Computed values

Ca<sub>5</sub>H<sub>2</sub>Si<sub>2</sub>O<sub>8</sub> (space group P2<sub>1</sub>/c, no. 14)
functional: r2SCAN
crystal density: 2.68 g cm⁻³
signed distance to the hull of all other phases (positive above): 3 meV per atom
cohesion energy: 5.62 eV/atom

rhombohedral germanium telluride
functional: r2SCAN+D4
crystal density: 5.94 g cm⁻³
signed distance to the hull of all other phases (positive above): 20 meV per atom
expt.: density 6.14 g/cm³

Ba<sub>4</sub>ZrSe<sub>6</sub> (space group R-3c, no. 167)
functional: r2SCAN
crystal density: 5.22 g cm⁻³
signed distance to the hull of all other phases (positive above): -15 meV per atom
cohesion energy: 4.84 eV/atom

Si<sub>5</sub>O<sub>4</sub>N<sub>4</sub> (space group Pca2<sub>1</sub>, no. 29)
functional: r2SCAN
crystal density: 2.78 g cm⁻³
signed distance to the hull of all other phases (positive above): 4 meV per atom
cohesion energy: 6.24 eV/atom